Calculated properties

compound & system & method & remark & result \\
\hline
reaction Ru(EtCp)2* + O* → Ru(cyclo[C(CHCH3)CHCHCHCH])(EtCp)* + OH* on Ru(0001) precovered with 5.0 O per nm² & 1.59 nm² surface supercell & harmonic transition-state theory on RPBE//rev-vdW-DF2 & no saddle, and the path may rise further; may be too fast, as any rise to the separated fragments isn't counted & log10 of the site-normalized forward rate constant in s⁻¹ at unit coverages, 200 °C -1.1; log10 of the site-normalized forward rate constant in s⁻¹ at unit coverages, 300 °C 1.3; log10 of the site-normalized forward rate constant in s⁻¹ at unit coverages, 400 °C 3.1 \\
cyclo[C(CHCH₂)CHCHCHCHCH]* + O* → cyclo[C(CHCH)CHCHCHCHCH]* + OH* on Mo(321) & - & harmonic transition-state theory on optB88-vdW//rev-vdW-DF2 & the same calculation in rev-vdW-DF2 missed its lab check on barriers & log10 of the site-normalized forward rate constant in s⁻¹ at unit coverages, 200 °C -2.1; log10 of the site-normalized forward rate constant in s⁻¹ at unit coverages, 300 °C 0.6; log10 of the site-normalized forward rate constant in s⁻¹ at unit coverages, 400 °C 2.4; log10 of the reverse rate constant in s⁻¹ at 300 °C, per site at unit coverages 4.8 \\
elementary step Ir(cyclo[C(CHCH₃)CHCHCHCH])(COD)* → Ir(COD)* + cyclo[C(CHCH₃)CHCHCHCH]* over Ir(111) & cod: 1,5-cyclooctadiene & harmonic transition-state theory on r2SCAN+rVV10//rev-vdW-DF2 & the same calculation in rev-vdW-DF2 missed its lab check on barriers & log10 k_fwd (s⁻¹) at 200 °C 9.2; log10 k_fwd (s⁻¹) at 300 °C 10.0; log10 k_fwd (s⁻¹) at 400 °C 10.5; log10 of the reverse rate constant in s⁻¹ at 300 °C, per site at unit coverages 4.1 \\
reaction Rh(EtCp)(chd)* → Rh(EtCp)* + chd* on Rh(211) & chd: 1,3-cyclohexadiene & harmonic transition-state theory on RPBE//rev-vdW-DF2 & DFT didn't follow the whole path & log10 k_fwd (s⁻¹) at 200 °C 13.0; log10 k_fwd (s⁻¹) at 300 °C 13.1; log10 k_fwd (s⁻¹) at 400 °C 13.1; log10 of the reverse rate constant in s⁻¹ at 300 °C, per site at unit coverages -5.7; log10 of the reactive sticking coefficient at 300 °C -1.1 \\